Computed values

According to SCAN+rVV10, GaInS$_{2}$Te [Cc] has an energy of mixing ΔE$_{mix}$ (reference states: Ga$_{2}$S$_{2}$Te and In$_{2}$S$_{2}$Te, both in space group Cc) of 11.53 meV/atom.